## cubic CaCu4Ag [No. 216]
r²SCAN results
remark: metallic, and in good metals electrons carry most of the heat
Wiedemann–Franz electronic thermal conductivity at 300 K: 72 W/m-K
B/G: 2.83
longitudinal elastic wave velocity (vl): 4.44 km/s
transverse acoustic velocity: 2.17 km/s
vm: 2.44 km/s
θD: 295 K
amorphous limit of the lattice thermal conductivity: 0.80 W/m-K

## hexagonal Ca2PdAuP2 [No. 187]
r²SCAN results
remark: metallic, and in good metals electrons carry most of the heat
Wiedemann–Franz electronic thermal conductivity at 300 K: 47 W/m-K
B/G: 2.18
longitudinal elastic wave velocity (vl): 4.70 km/s
transverse acoustic velocity: 2.51 km/s
vm: 2.80 km/s
θD: 305 K
amorphous limit of the lattice thermal conductivity: 0.72 W/m-K